DFT results

| formula | case | method | remark | log10 of the uptake rate on Ru(0001) over that on AlN (150 °C) | log10 of the uptake rate on Ru(0001) over that on AlN (250 °C) | log10 of the uptake rate on Ru(0001) over that on AlN (350 °C) |
|---|---|---|---|---|---|---|
| adsorbate-free Ru(0001) compared to AlN(0001) with its top-layer Al atoms fully covered by NH2 and NH3 in a 3:1 ratio | initial uptake of tricarbonyl(1,3-cyclohexadiene)ruthenium with no inhibitor, precursor pressure of 10 Pa | transition-state theory on r2SCAN+rVV10 (no better than guessing on published processes) | this method missed its lab check on sticking probabilities; first steps on ideal surfaces, not a film's selectivity; this approach missed its lab check on selectivity; uptake on Ru(0001) may be too high | 23.0 | 19.4 | 17.0 |